YCo2Ga3 (space group P6/mmm) / DFT-r2SCAN / largest atom-resolved magnetic moment 0.92 μ_B / volume magnetization μ0M 0.00 T / unsigned degree of spin polarisation at EF 0.0 % / ferromagnetic stabilization energy relative to the lowest competing magnetic order -14 meV per magnetic atom
CsGaS2-mC16 (space group C2/c) / DFT-PBE / net spin moment 0.00 μB per atom
KGdO2 (space group R-3m) / r2SCAN+rVV10 / ΔHf -2.97 eV atom⁻¹
MoCoZnCl7 (space group Cmc21) / DFT-PBE / ρ 2.80 g/cm3 / E_compound − E_competing phases 46 meV atom⁻¹ / cohesive energy 3.12 eV atom⁻¹
PdKCs3 (space group Pm-3m) / DFT-PBE / theoretical energy gap 0.00 eV
BaCu2ZrSe4 (space group Pma2) / HSEsol / cell volume per atom 27.4 Å^3/atom
Pt2BaRb2Te4 (space group Immm) / DFT-HSE06 / theoretical energy gap 0.72 eV
Hf3Li2O7 (space group P63) / DFT-HSE06 / net spin moment 0.00 μB per atom
AlErO3 (space group Cmcm) / DFT-HSE06 (remark: 4f levels left out) / theoretical energy gap 4.78 eV
CuBrCl5 (space group P-1) / r2SCAN+rVV10 / theoretical energy gap 1.04 eV
V3O7 (space group Cc) / r2SCAN+U / largest atom-resolved magnetic moment 0.66 μ_B / volume magnetization μ0M 0.12 T / ferromagnetic stabilization energy relative to the lowest competing magnetic order 2.2 meV per magnetic atom
CoGeF8 (space group P-43m) / r2SCAN+U (remark: the magnetic order is undecided) / net spin moment 0.50 μB per atom